Formula, Symmetry, Case, Method, Remark, Result, expt.
Cd2SeTe, P4/nmm, "(100) surface, 4.2 Å film", SCAN+rVV10, doubtful: it includes the strain energy of another functional's geometry, surface energy 0.4 J m⁻², -
GaAlSbAs, #65, -, mTASK, -, calculated energy band gap 1.0 eV, -
In7Sn3, P63mc, "Mg substituting for In (6-fold site), 1 in 28", MACE-MPA-0 (machine-learned potential), -, substitution energy -0.1 eV, -
Nb2Ta4HfC7, #2, "H_{i}^{0} center, supercell size: 28 atoms", HISS, -, D(E) averaged from about 0.4 eV below to about 0.4 eV above E_F 0.213 states/eV per atom, -
Ti2HfSiC4, #156, "(11-20) face, 8.4 Å thick film", HISS, -, EA 2.7 eV, -
GaMgAs, #5, "(100) face, 11.1 Å thick film", LDA, -, calculated energy band gap 0.0 eV, -
Ni6Pd2Fe, #12, "(100) face, 10.2 Å thick film", rev-vdW-DF2, -, E_vac − E_F 4.8 eV, -
Ni3Co3IrMo, #115, -, PBEsol+DMFT, -, maximum dynamically screened moment of a d shell in the paramagnetic state 0.566 μB; maximum instantaneous local moment of a d shell 1.788 μB, -
V2Ti, #139, "(110) face, 8.6 Å thick film", HSEsol, -, E_vac − E_F 4.8 eV, -
Al8Ag, #139, "(100) face, 12.8 Å thick film", r2SCAN+SOC, -, E_vac − E_F 4.2 eV, -
W5V4, #139, "(100) face, 9.2 Å thick film", r²SCAN, -, E_vac − E_F 3.7 eV, -
BaMgO2, Pnma, "(001) surface, 6.0 Å film", r²SCAN, -, EA 1.7 eV, -
Ga4AlAsSb4, Cm, -, PBEsol, -, average volume per atom 27 Å³/atom, -
ZrS, #129, -, HSEsol, -, calculated energy band gap 0.0 eV, "ZrS (NaCl type, Fm-3m): band gap 0 eV (a metal, no gap)"
CuRhYLa, -, "(110) thin film, thickness t ≈ 10 Å", HISS, -, E_vac − E_F 2.8 eV, -
Al5In2P2As5, #8, -, r2SCAN+SOC, -, calculated widest band gap in the vicinity of the Fermi level 1.392 eV; calculated energy separation between the highest filled and lowest empty states 1.392 eV, -
Zr2Ta2MoC5, C2/m, "neutral Mo-on-Ta antisite, 30-atom cell, from the pure elements", MS-B86bl, doubtful: it includes the strain energy of another functional's geometry, formation energy 1.5 eV, -
CoLaBC, #129, -, HISS, -, calculated energy band gap 0.0 eV, -
Co3Ru3WTi, #115, "Zr_{Ti} center, site fraction 1/4", r²SCAN, -, substitution energy 0.4 eV, -
Al3BAs2P2, #8, -, r²SCAN, -, mean nearest-neighbour distance of As 2.167 Å; mean nearest-neighbour distance of P 2.165 Å, -
AgPt3La2Ge4, #21, "Zn_{Ge} center (site 3 of 3), site fraction 1/12", r²SCAN, -, substitution energy 0.6 eV, -
PtS, #131, "Ca_{Pt} center, site fraction 1/16", r²SCAN, -, lattice parameter a 3.525 Å; lattice parameter c 6.150 Å; avg. dopant–NN distance (4 neighbors) 2.650 Å; ΔV_atom/V_atom 2.321 %, -
LiRaAgAs2, I-4m2, "(100) surface, 6.9 Å film", HSE06, -, E_vac − E_F 2.8 eV, -
TaSi2C3, #8, "Hf_{Ta} center (site 2 of 2), site fraction 1/6", r²SCAN, -, D(E) averaged from about 0.4 eV below to about 0.4 eV above E_F 0.213 states/eV per atom, -